TiCu₃ (space group Pm3̄m, #221) | EAM (force field) | softest optical mode frequency at q = 0 (negative if unstable): 143.3 cm⁻¹